{"compound": "CuAu-I ordered In₀.₅Ga₀.₅As", "system": "Au_Ga, total spin moment of 0 μB in the 0 charge state and 1 μB in the -1 charge state", "method": "HSE06 + one-dimensional multiphonon theory", "remark": "the spin is unsure; other routes probably dominate; depends on where the coupling is taken; such values missed their lab check badly, and real capture can be far faster", "σp (direct multiphonon, 150 K, q = -1) [cm²]": 2.7e-20, "σp (direct multiphonon, 450 K, q = -1) [cm²]": 5.8e-19, "direct multiphonon hole capture coefficient at 300 K for the defect in charge state -1 [cm³/s]": 3.2e-12, "Ea of the hole-capture cross-section σp(T) around 300 K (initial charge state q = -1) [eV]": 0.08}
{"compound": "diamond cubic silicon", "system": "nearest-neighbor Ge_Si–V_Si pair, total spin moment of 1 μB in the +1 charge state and 0 μB in the 0 charge state", "method": "HSE06 + one-dimensional multiphonon theory", "remark": "the spin is unsure; a lower electronic state was found; such values missed their lab check badly, and real capture can be far faster", "σp (direct multiphonon, 150 K, q = 0) [cm²]": 2e-14, "σp (direct multiphonon, 450 K, q = 0) [cm²]": 2.4e-14}